DFT results

Q: What does rigid-ion Morse (force field) give for CoMg2Zn2O5 [Imm2]?
A: The atomic volume is 9.3 Å³/atom.

Task: estimate the PBE+D3(BJ) result for an atomically thin sheet of ZrMoTeO8 [P3m1] (number of layers: 2).
Answer: mean NN distance 1.809 Å, geometric thickness (center to center of the outermost atoms) 13.54 Å and mean spacing of neighbouring layers 6.321 Å